| formula | symmetry | method | remark | ΔHf [eV per atom] |
|---|---|---|---|---|
| CrPt2Zn | P4/mmm, No. 123 | LDA | doubtful: it includes the strain energy of another functional's geometry | -0.31 |